Simulation summary

PET-OMat-S (machine-learned potential) predicts that AgRh3 [No. 221] has an isotropic shear modulus μ (Hill approximation) of 76.89 GPa, a polycrystalline Young's modulus (Hill) of 203.5 GPa, a highest zone-center phonon frequency of the computed cell of 214.9 cm^-1, a mixing energy relative to Rh and Ag in the Fm-3m structure of 277.0 meV/atom, a Poisson's ratio (Hill) of 0.324 and an isotropic aggregate VP of 5.035 km/s. r2SCAN meta-GGA gives CdHgSTe [No. 25] (remark: doubtful: it includes the strain energy of another functional's geometry) a ΔHf of -0.4 eV atom⁻¹. DFT (PBEsol) gives a neutral bismuth antisite on the tellurium site (6-fold site) in a sheet of Bi2Te3 (calculated in a cell of 35 atoms) a theoretical max. energy gap near EF of 0.588 eV and a theoretical ε(lowest unoccupied) − ε(highest occupied) of 0.000 eV. r2SCAN meta-GGA predicts that a (100) film of MnAlGe (about 8 Å thick, with Cr for the outermost Mn) has a near-Fermi-level density of states (DOS, window half-width ≈ 0.2 eV) of 0.510 states/eV per atom, a spin polarisation near the Fermi level of 7.18 % and a maximum spin magnetic moment on a single atom of 3.149 μ_B. DFT (PBE) gives Zn2GeS4(101) surface [No. 121] (4.7 Å thick film) a conduction band minimum below the vacuum level of 3.4 eV. vdW-DF-cx predicts that TiC(10-10) surface [No. 194] (6.2 Å thick film) (remark: doubtful: it includes the strain energy of another functional's geometry) has a specific surface energy of 2.2 J/m2. When TiC (Fm-3m) is measured, the mean surface energy is 1.19 J/m² (face). PBE+D3(BJ) gives As substituting for S (site 3 of 3) in HfZrS3Te [P3m1] (16.7% As) a near-Fermi-level density of states (DOS, window half-width ≈ 0.4 eV) of 0.331 states/eV per atom. HSE06@PBE gives orthorhombic LaTaO4 a theoretical smallest direct gap of 5.360 eV. HSE06@PBE gives a (110) film of GaN (~8 Å thick) a theoretical Eg of 2.6 eV. MACE-MPA-0 (machine-learned potential) gives Al7P2As2Sb3 [R3m] a K0 of 70 GPa. HSE06@PBE predicts that a neutral selenium-site vacancy (next to 3 Sb) in GeBiSbSe4 [No. 160] (calculated in a cell of 28 atoms) has a theoretical max. energy gap near EF of 0.568 eV and a theoretical ε(lowest unoccupied) − ε(highest occupied) of 0.568 eV. PET-MAD-S 1.6 (machine-learned potential) gives HfZr2CN2(10-10) surface [No. 164] (11.2 Å thick film) a specific surface energy of 2.9 J/m2. PET-MAD-S 1.6 (machine-learned potential) predicts that Al3GaAs2Sb2 [P3m1] has an average volume per atom of 26 A^3/atom. r2SCAN meta-GGA gives Cs2Y2Hg2Se3S3 [No. 8] an average nearest-neighbor distance around Se (CN = 3) of 2.805 angstrom and an average nearest-neighbor distance around S (CN = 3) of 2.692 angstrom. PBE+D3(BJ) gives substitutional arsenic on the selenium site (next to 3 Sb) in BiSb3Se3Te3 [No. 8] (1 in every 9 substituted) an a-axis lattice constant of 7.144 angstrom, a b of 4.181 angstrom, a lattice constant c of 19.56 angstrom, a ⟨d⟩ from the doped site to its 3 NNs of 2.778 angstrom and a per-atom volume change ΔV/V0 of -1.129 %. PET-MAD-S 1.6 (machine-learned potential) gives a neutral selenium-site vacancy (next to 2 Mo and 1 W) in NbW2MoSe8 [No. 25] (24-atom cell, chemical potentials of the pure elements) (remark: doubtful: it includes the strain energy of another functional's geometry) an energy of formation of 3.2 eV. SevenNet-0 (machine-learned potential) predicts that CuIrO3 [No. 167] has a K0 of 220 GPa. DFT-LDA predicts that GeBi2Se2Te2 [No. 160] has an average volume per atom of 28 A^3/atom. DFT (PBE) predicts that Cd10SeSTe8 [Pm] (remark: doubtful: it relaxed to a cell whose proportions differ from the given one's by over 8%) has an average volume per atom of 34 A^3/atom. DFT (PBEsol) predicts that substitutional magnesium on the lithium site in LiBGeO4 [No. 82] (-1.2% biaxial strain in the (001) plane, 1/8 doping) has an a-axis lattice constant of 4.456 angstrom, a lattice constant c of 7.048 angstrom, a ⟨d⟩ from the doped site to its 4 NNs of 1.977 angstrom and a per-atom volume change ΔV/V0 of 0.915 %. DFT (PBE) predicts that substitutional arsenic on the tin site (next to 3 Au and 3 Cu) in Au3CuSn4 [No. 164] (1 in every 16 substituted) has a near-Fermi-level density of states (DOS, window half-width ≈ 0.4 eV) of 0.367 states/eV per atom. r2SCAN+D3(BJ) gives a sheet of Mo4Se5S3 [Cm] (2 layers) (remark: doubtful) an ionisation energy of 5.3 eV. DFT (PBE) predicts that 4H-Ge(0001) surface [No. 194] (13.4 Å film with H-terminated surfaces) has a conduction band minimum below the vacuum level of 4.2 eV. r2SCAN meta-GGA gives a (001) film of WSi2 (~8 Å thick) a near-Fermi-level density of states (DOS, window half-width ≈ 0.2 eV) of 0.458 states/eV per atom.